First-principles data

Calculations on tricarbonyl(trimethylenemethane)ruthenium adsorbed on a full inhibitor layer of pivalic acid (bound by tBuCOOH + OH* → C5H9O2* + H2O; 2.8 per nm²), less one molecule per cell, on amorphous SiO2 with 4.1 OH per nm² (1.45 nm² cell, gas at 10 Pa) with transition-state theory on rev-vdW-DF2//r2SCAN+rVV10 (remark: not checked against measurements; one patch of a glass that a learned potential made; the slab has a lower form; with estimated vibrations) yield a base-10 logarithm of the equilibrium fractional coverage of the intact adsorbate at 250 °C, without reactions of -8.3.
With rev-vdW-DF2, we obtain for Mo in place of one Si atom in the top plane of the Si-terminated MnP-type RhSi(011) surface (axes chosen so that b < a < c) (remark: this method missed its lab check on pure metals; magnetic, but relaxed without spin; reference state: a whole plane shifted sideways, so it may depend on the slab's size) an impurity segregation energy, E(this site) − E(same site type 4.2 Å deep) of -0.01 eV.
Calculations on an O atom (bonded to 3 In and 1 Ga; 3.62 Å from the defect) at interstitial H (charge -1; as a hydroxyl; nearest metals In at 2.6 Å, Zn at 2.7 Å, In at 2.7 Å, In at 2.7 Å and In at 2.8 Å) in amorphous In-Ga-Zn oxide (In:Ga:Zn = 2:1:2) with DFT-r2SCAN (remark: not checked against measurements; a learned potential made the glass; it may ionize in a larger cell; metals trap two of the electrons, and in HSE06 such forms are almost never as stable as charge +1; includes a lasting rearrangement of the glass; without the cell's charged background, about 0.2 eV higher per unit of positive charge; with the core hole its sign may differ) yield an O 1s binding energy shift in the initial-state approximation, relative to the O mean in the pristine film of -0.22 eV and a defect-induced initial-state shift in the O 1s binding energy of the same atom of -0.10 eV.
Calculations on gaseous Ta(NtBu)(OH) (name: (tert-butylimido)(hydroxo)tantalum) with ωB97M-V//ωB97X-D3(BJ) (remark: spin-contaminated) yield a cation energy change on optimisation from the neutral molecule's geometry of -0.13 eV and an anion relaxation energy (E_relaxed − E_neutral geometry) of -0.30 eV.
Calculations on the reaction SbH3(g) → SbH2* + H* (dissociative adsorption) at neighbouring atoms of two dimers in one row (bare Ge and bare Ge) on clean Ge(001)-(2×1) (2.56 nm² surface cell) with rev-vdW-DF2//r2SCAN+rVV10 (remark: not checked against measurements) yield an E_ads before reaction (negative = bound) of -0.64 eV and a reaction energy ΔE, separated reactants → product of -1.40 eV.
With LAK on r2SCAN geometries, we obtain for an O atom (bonded to 3 In and 2 Zn; to 3 In and 1 Zn without the defect; 3.17 Å from the defect) at an O vacancy holding one H (charge -1; as H on metal; the missing O was bonded to 1 In and 2 Zn; nearest metals Zn at 1.9 Å, Zn at 1.9 Å, In at 2.5 Å, Zn at 3.0 Å and Ga at 3.1 Å) in amorphous In-Ga-Zn oxide (In:Ga:Zn = 1:1:4) (remark: such values missed their lab check; a learned potential made the glass; metals trap two of the electrons, and in HSE06 such forms are almost never as stable as charge +1; includes a lasting rearrangement of the glass) a ¹⁷O NMR quadrupolar coupling parameter C_Q of -1.07 MHz.
Calculations on an O vacancy near the interface of amorphous HfO2 on amorphous In2O3 (6.5 Å into the amorphous In2O3 from interface 1, at a site bonded to 4 In) with DFT-HSE06 (remark: one site in one model; one charge is only metastable; the glass itself may hold the carrier; a charge may be bound only by the small cell; this method missed its lab check) yield a (+1/0) charge transition level above the VBM of amorphous In2O3 of 2.47 eV, a trap depth below the conduction band of amorphous In2O3, +1/0 transition of -0.43 eV, a (+1/0) charge transition level above the VBM of amorphous HfO2 of 2.66 eV and a trap depth below the conduction band of amorphous HfO2, +1/0 transition of 2.89 eV.
With DFT-r2SCAN, we obtain for an O atom (bonded to 4 In; 3.27 Å from the defect) at interstitial H (charge -1; as a hydroxyl; nearest metals In at 2.3 Å, In at 2.5 Å, Zn at 2.5 Å, In at 2.6 Å and In at 2.8 Å) in amorphous In-Ga-Zn oxide (In:Ga:Zn = 4:2:3) (remark: not checked against measurements; a learned potential made the glass; metals trap two of the electrons, and in HSE06 such forms are almost never as stable as charge +1; without the cell's charged background, about 0.2 eV higher per unit of positive charge; with the core hole its sign may differ) an O 1s binding energy shift in the initial-state approximation, relative to the O mean in the pristine film of 0.04 eV and a defect-induced initial-state shift in the O 1s binding energy of the same atom of 0.01 eV.
Calculations on the point defect F(O) in m-HfO2 (global-minimum configuration found for each charge state) with HSEsol (remark: not checked against measurements) yield a defect relaxation volume in charge state -1 at EF = E_VBM of 6.3 Å^3, a relaxation volume ΔV_rel of the -1 charge state, Fermi energy at the conduction band edge of 4.5 Å^3, a formation energy shift per percent of tensile biaxial (001) strain, q = -1, at EF = EV of -84 meV/% and a formation energy strain slope, uniaxial tension ∥ [100], q = -1, EF − E_VBM = 0 of -102 meV/%.
Calculations on the reaction C2H5* + H* → C2H6(g) (recombinative desorption) at the two atoms of one dimer (In-C2H5 and P-H) on InP (001) (2x4 mixed-dimer reconstruction, otherwise clean) (2.77 nm² surface cell) with HSE06-D3(BJ)//r2SCAN+rVV10 (remark: r2SCAN+rVV10 missed its lab check on barriers; a higher saddle may lie on the way; the surface rearranged as it relaxed) yield a forward activation energy of 1.56 eV and a reverse barrier from the adsorbed products of 1.86 eV.
With ωB97M-V/SMD//B3LYP-D4, we obtain for the second transition structure along the aqueous reaction pathway for water-induced Ga–P scission in GaP modeled as a Ga(OH)2(H2O)-PH2 cluster (1 further explicit water, in pure water, hydrolysis; at this point: Ga-O forms and Ga-P breaks) a Wiberg bond index of the Ga–P bond to the leaving group of 0.39, an IAO partial charge of the central Ga of 1.23 e, an IAO atomic charge on the departing P atom of 0.21 e and a Wiberg bond order of the Ga–O bond being formed of 0.34.
Calculations on Hf(NO3)4 adsorbed on a full inhibitor layer of acetylacetone (enol) (bound by Hacac → C5H7O2* + ½ H2; 2.7 per nm²) on clean Cu(111) (cell footprint 1.48 nm², gas pressure set to 10 Pa) with transition-state theory on optB88-vdW//r2SCAN+rVV10 (remark: not checked against measurements; the inhibitors move aside, over an unknown barrier; with estimated vibrations) yield a base-10 logarithm of the equilibrium fractional coverage of the intact adsorbate at 250 °C, without reactions of 0.0.